DFT results

Formula & Case & Method & Remark & Result \\
\hline
a-Al$_{40}$O$_{60}$ (at.%) & Ag$_\text{Al}$ defect & HSE06 & this method failed its lab check; a learned potential made the glass & standard deviation of the thermodynamic transition level ε(0/-1) with respect to the VBM, over sites 0.51 eV; standard deviation of the thermodynamic transition level ε(-1/-2) with respect to the VBM, over sites 0.25 eV; standard deviation of the thermodynamic transition level ε(0/-2) with respect to the VBM, over sites 0.24 eV \\
a-(MgO)$_{0.328}$(ZnO)$_{0.328}$(Ga$_{2}$O$_{3}$)$_{0.13}$(HfO$_{2}$)$_{0.215}$ & - & r2SCAN+rVV10 & a learned potential made the glass & harmonic specific heat at 500 K 0.533 J/g·K; harmonic specific heat at 600 K 0.550 J/g·K \\
a-Ta$_{28.57}$O$_{71.43}$ (at.%) & C$_\text{i}$ defect, avg. over sites & r2SCAN & the same calculation in HSE06 failed its lab check; a learned potential made the glass & (2+/4−) CTL above the VBM 3.03 eV \\
a-(SiO$_{2}$)$_{0.61}$(SrO)$_{0.39}$ & - & r2SCAN with HSE06's shift & a learned potential made the glass & calculated Tauc gap 6.138 eV; refractive index (633 nm) 1.612 \\
amorphous Zn63In16Si11Sn10 oxide & - & r2SCAN with HSE06's shift & a learned potential made the glass & refractive index (633 nm) 1.991 \\
amorphous W50B38Nb12 & - & r2SCAN & a learned potential made the glass & harmonic specific heat at 100 K 0.104 J/g·K; harmonic specific heat at 150 K 0.137 J/g·K; harmonic specific heat at 200 K 0.160 J/g·K; harmonic specific heat at 250 K 0.177 J/g·K; harmonic specific heat at 300 K 0.189 J/g·K; harmonic specific heat at 400 K 0.205 J/g·K \\
a-Ge$_{24}$As$_{10}$Te$_{58}$Se$_{8}$ (at.%) & - & r2SCAN+rVV10 & a learned potential made the glass; its conductivities tend to be high & amorphous limit of thermal conductivity (Cahill–Pohl) at 300 K 0.24 W/(m K); high-temperature k$_{min}$ from the Cahill model 0.25 W/(m K); longitudinal sound speed c$_{L}$ 2.21 km/s; shear wave velocity 1.20 km/s \\
Mo$_{58}$Cu$_{23}$Zr$_{19}$ amorphous alloy (at.%) & - & r2SCAN & a learned potential made the glass; this method failed its lab check & total thermal conductivity at 600 K 12.1 W/(m K) \\
a-In$_{14}$Ga$_{8}$Te$_{73}$Se$_{5}$ (at.%) & - & r2SCAN+rVV10 & a learned potential made the glass; this method failed its lab check; its conductivities tend to be low & Allen–Feldman (AF) thermal conductivity at T = 300 K 0.136 W/(m K); thermal diffusivity coefficient at 300 K 0.117 mm²/s \\
amorphous Si50Al24Sc17Y9 oxynitride with 29% N & - & HSE06 & a learned potential made the glass & calculated gap with tail states 4.521 eV \\
a-(SiO$_{2}$)$_{0.65}$(MgO)$_{0.35}$ & - & r2SCAN & a learned potential made the glass & dielectric constant κ (static) 5.983 \\
a-(HfO$_{2}$)$_{0.765}$(Sc$_{2}$O$_{3}$)$_{0.148}$(Al$_{2}$O$_{3}$)$_{0.086}$ & - & r2SCAN with HSE06's shift & a learned potential made the glass & calculated Tauc gap 5.510 eV; refractive index (633 nm) 2.049 \\